Computed values

## BaCoIrP2 in I-4m2
r²SCAN results
phosphorus 3p occupation number per atom: 3.9
centre of gravity of the occupied P 3p states with respect to the Fermi energy: -4.75 eV